{"compound": "diamond cubic Si", "space_group": "Fd-3m", "system": "Ag on Si's site, net spin 2 μB at charge +1 and 1 μB at charge 0", "method": "r2SCAN", "remark": "the spin is unsure; such energies were too low in their lab check", "vertical emission energy if radiative (electron capture at charge +1) [eV]": 0.59, "vertical photoionization energy (electron release from charge 0) [eV]": 0.66, "vertical emission energy if radiative (hole capture at charge 0) [eV]": 0.11, "vertical photoionization energy (hole release from charge +1) [eV]": 0.18}
{"compound": "α-quartz silicon dioxide", "system": "Cu(i), μ_tot(q = +2) = 1 μB, μ_tot(q = +1) = 0 μB, q = +1 in a metastable atomic configuration", "method": "DD-r²SCAN", "remark": "such values missed their lab check", "vertical emission energy if radiative (electron capture at charge +2) [eV]": 5.73, "vertical photoionization energy (electron release from charge +1) [eV]": 8.62, "vertical emission energy if radiative (hole capture at charge +1) [eV]": 1.96, "vertical photoionization energy (hole release from charge +2) [eV]": 4.85}